compound	symmetry	case	functional	theoretical electronic band gap [eV]
CdHg2Se2Te	Cmc21	(100) surface, 6.6 Å film	HISS	2.5